r2SCAN ΔSCF on r2SCAN+rVV10 geometries predicts that a surface Si atom (bonded to O and 2 C, and to O of the adsorbate; 1.4 Å below the adsorbate-free surface's top heavy atom) beside reacted acetic acid (turned into C3H7O2 (with CH3 from the slab, on Si)) on α-cristobalite SiO₂(101) surface with 2.4 OSi(CH3)3 and 2.4 OH groups per nm² (adsorbate coverage of 0.61 per nm²) (remark: its lab check passed, but had no case like this; one of several forms of this termination; other products may be lower) has an EB(Si 2p3/2) (adsorbate-free surface E_vac = 0, calibrated to one experimental line) of 106.52 eV, a Si 2p3/2 relative binding energy (substrate line set to zero) of -1.32 eV, an initial-state term of ΔEB(Si 2p3/2) relative to the substrate line of -1.14 eV and a final-state relaxation term in BE(Si 2p3/2) − BE(substrate Si 2p3/2) of -0.18 eV.

HSE06 ΔSCF on r2SCAN+rVV10 geometries gives a surface Si atom (bonded to 3 N, and to F of the adsorbate; 1.8 Å below the adsorbate-free surface's top heavy atom; Si-N 1.68 to 1.72 Å, Si-adsorbate F 1.61 Å) beside reacted F2 (split into 2 × F (on Si)) on a-Si₃N₄ with 4.3 NH₂/nm² and 4.3 NH/nm² (adsorbate coverage of 0.86 per nm²) (remark: its lab check passed, but had no case like this; one small patch, and a learned potential made the glass; the surface is metastable, as it has a lower form; other products may be lower) an EB(Si 2p3/2) (adsorbate-free surface E_vac = 0, calibrated to one experimental line) of 105.54 eV and a Si 2p3/2 relative binding energy (substrate line set to zero) of 0.27 eV.

r2SCAN ΔSCF on r2SCAN+rVV10 geometries predicts that a surface Si atom (bonded to 3 Si, and to N of the adsorbate; 0.3 Å below the adsorbate-free surface's top heavy atom) beside the adsorbed product of the step HfCp(NMe2)3 → Hf(C5H5)(NMe2)2* + NMe2* on clean Si(100)-p(2×2) surface with asymmetric dimers (adsorbate coverage of 0.85 per nm²) (remark: its lab check passed, but had no case like this; the product may have lower forms) has an EB(Si 2p3/2) (adsorbate-free surface E_vac = 0, calibrated to one experimental line) of 104.94 eV, a Si 2p3/2 relative binding energy (substrate line set to zero) of 0.70 eV, an initial-state term of ΔEB(Si 2p3/2) relative to the substrate line of 0.58 eV and a final-state relaxation term in BE(Si 2p3/2) − BE(substrate Si 2p3/2) of 0.12 eV.

PBEsol ΔSCF on r2SCAN+rVV10 geometries predicts that a surface Si atom (bonded to 3 Co and 2 Si, and to Cl of the adsorbate; level with the adsorbate-free surface's top heavy atom) beside reacted Cl2 (split into 2 × Cl (on Co and Si)) on clean Si-Co-Si trilayer-terminated CoSi₂(111) (adsorbate coverage of 0.91 per nm²) (remark: its lab check passed, but had no case like this; other products may be lower) has a binding energy of the Si 2p3/2 photoemission line (zero at the Fermi level, calibrated using one measured line) of 99.62 eV and a Si 2p3/2 relative binding energy (substrate line set to zero) of 0.05 eV.

PBEsol ΔSCF on r2SCAN+rVV10 geometries gives a surface Si atom (bonded to 4 Ni and Si, and to Mo of the adsorbate; level with the adsorbate-free surface's top heavy atom) beside reacted Mo(CO)6 (split into C5MoO5 (on Ni and Si) and CO (on Ni)) on clean NiSi(010) slab (Miller indices referred to the Pnma cell with b shortest) (adsorbate coverage of 0.89 per nm²) (remark: its lab check passed, but had no case like this; the thin slab distorts; the surface is metastable, as it has a lower form; other products may be lower) a binding energy of the Si 2p3/2 photoemission line (zero at the Fermi level, calibrated using one measured line) of 99.57 eV and a Si 2p3/2 relative binding energy (substrate line set to zero) of -0.20 eV.